Calculated properties

HSE06+D3 run on Pb7Ti12SnO32 [Cm] finished: net magnetization = 0.0 μ_B/atom
r2SCAN+rVV10 run on NaSn2Te3 [Pnma] finished: net magnetization = 0.0 μ_B/atom
r2SCAN run on Ti4WC5 [C2/m, #12] finished: net magnetization = 0.0 μ_B/atom
r2SCAN+rVV10 run on FeTa2S6 [Cm, #8] finished: net magnetization = 0.0 μ_B/atom
r2SCAN+rVV10 run on Pr4HgSe3 [I4/mmm, #139] (remark: 4f moments left out) finished: net magnetization = 0.0 μ_B/atom
r2SCANh run on LuCuTe2 [P3m1, #156] finished: net magnetization = 0.0 μ_B/atom
r2SCAN+rVV10 run on Y3InSe6 [Cmc21, #36] finished: net magnetization = 0.0 μ_B/atom
r2SCAN run on NaSr2O [Cmme] finished: net magnetization = 0.0 μ_B/atom
r2SCAN run on HfNb2Mo [Fm-3m, #225] finished: net magnetization = 0.0 μ_B/atom
r2SCANh run on Bi7Cd16AlSb8O48 [R3, #146] finished: net magnetization = 0.0 μ_B/atom
r2SCAN run on BaYMg17 [R3m, #160] finished: net magnetization = 0.0 μ_B/atom
r2SCAN run on PdNb31N32 [Pm-3m] finished: net magnetization = 0.0 μ_B/atom
r2SCAN run on Fe5Ga2Ge [I4/mmm] finished: net magnetization = 0.0 μ_B/atom
B3LYP run on La16LuBi15O48 [R3] finished: net magnetization = 0.0 μ_B/atom
r2SCAN+rVV10 run on IrVSb4C6O6F26 [P1] (remark: the magnetic order is undecided) finished: net magnetization = 0.0 μ_B/atom
r2SCAN run on Sr2BiSbO6 [R-3] finished: net magnetization = 0.0 μ_B/atom